Mg₃Ba₂F₁₀ in C2/m was studied in r2SCAN+rVV10, where its bulk modulus equals 81 GPa. Within r2SCAN+rVV10, against HSE06's band edges, a Hᵢ center in double perovskite YNaCs₂Br₆ is found to have a trap depth of the deepest defect level, relative to the nearest band edge of 2.52 eV, a donor transition level below the conduction band minimum of 2.52 eV, an EA − EV of 2.94 eV and a ΔE_form(H_i, q = +1) at the VBM of -0.22 eV. Within r2SCAN+rVV10, GaMgAgSe₃ in Cm is found to have a crystallographic density Dx of 4.84 g cm⁻³, an energy above the convex hull of competing phases of 37 meV/atom and a cohesive energy per atom of 3.48 eV/atom. Al₂Ga₄O₉ in P3̄c1 was studied in DFT (r2SCAN), where its volume per atom equals 9.3 Å^3/atom. Within G0W0@r2SCAN, Ta₄Bi₅NaO₁₈ in Cm is found to have a theoretical G₀W₀ gap of 4.52 eV. Within RPBE, Sc₃PS₂ in Immm is found to have a N adsorption energy (RPBE) of 0.33 eV. Within DFT (r2SCAN), Sc₅C₂Br₉ in P1̄ is found to have a shear modulus of elasticity of 12 GPa and a Young's modulus E of 31 GPa. Ce2Zr2O7 in Fd-3m was studied in DFT (r2SCAN), where its crystallographic density Dx equals 6.15 g cm⁻³, its energy above the convex hull of competing phases equals -40 meV/atom and its cohesive energy per atom equals 7.33 eV/atom. In experiments on it, the density is 6.18 g/cm³ (pyrochlore).